Mg7In2 in P-31m, #162 by GAM (remark: doubtful) → density of states within about 0.2 eV of the Fermi level 0.338 states/eV per atom
Pt2Al3 in P-3m1, #164, substitutional Zn on the Pt site, 1 out of 18 by MACE-MPA-0 (machine-learned potential) → substitution energy 2.55 eV
Nb3WMo2 in Imma, #74, (001) surface, 6.8 Å thick film by SG4 → density of states within about 0.2 eV of the Fermi level 1.107 states/eV per atom
MgPb3Sn2Se6 in P3m1, #156, neutral Se vacancy (site 5 of 6), 36-atom host supercell, chemical potentials taken from the elemental phases by DFT-LDA (remark: doubtful: it includes the strain energy of another functional's geometry) → formation energy 2.37 eV
RuCo2CuAl4 in I4/mmm, #139 by DFT (PBEsol) → volume 12.1 Å³ per atom
Ca6YSe8 in Fm-3m, #225, neutral Se vacancy (6-fold site), 30-atom supercell by r2SCAN meta-GGA → mean outward shift of the defect site's first shell of neighbours 0.174 Å, largest shift of a host atom 0.192 Å
pentatitanium trisilicide in P63/mcm, #193, substitutional Y on the Ti site (8-fold site), 1 out of 20 by mBEEF (remark: doubtful: it includes the strain energy of another functional's geometry) → substitution energy 2.46 eV
Cd5HgS4Te2 in P1, #1, neutral Te vacancy (next to 3 Cd and 1 Hg), 24-atom host supercell, chemical potentials taken from the elemental phases by HSE06 hybrid DFT (remark: doubtful: it includes the strain energy of another functional's geometry) → formation energy 1.48 eV
Ti2NiAs in P-1, #2, substitutional P on the As site, 1 out of 8 by DFT-LDA → density of states within about 0.4 eV of the Fermi level 0.872 states/eV per atom
WPt12 in Im-3, #204, (001) surface, 11.1 Å thick film by GAM → density of states within about 0.2 eV of the Fermi level 1.229 states/eV per atom
Cu3Sn in P63/mmc, Re substituting for Cu, 1 in 18 by r2SCAN meta-GGA → density of states within about 0.4 eV of the Fermi level 0.340 states/eV per atom
La3Rh9B2Ge in P-3m1, C substituting for B, 25% C by r2SCAN meta-GGA → density of states within about 0.4 eV of the Fermi level 0.502 states/eV per atom